Task: estimate the OFR2 result for CsOsF6 (space group R-3m) (+0.5% uniaxial strain along [1-100]).
Answer: magnetization M 0.4 μB/atom

Q: What does LDA give for Si2C3 (space group R3m)?
A: The near-Fermi-level density of states (DOS, window half-width ≈ 0.2 eV) is 0.134 states/eV per atom.